First-principles data

When CuGa [Pnma] is calculated with r²SCAN, the average partial charge on copper by Bader partitioning is -0.18 e and the average partial charge on gallium by Bader partitioning is 0.18 e.
When Sb-121 Moessbauer spectrometry of Zr2NiRuSb2 [I-42d] is calculated with r²SCAN, the isomer shift at Sb nuclei (InSb standard) is 2.59 mm/s, the quadrupole coupling eQV_zz at the Sb site is 2.88 mm/s, the electric field gradient (EFG) Vzz at antimony nuclei is -6.57 ×10²¹ V/m² and the Sb quadrupolar asymmetry parameter ηQ is 0.95.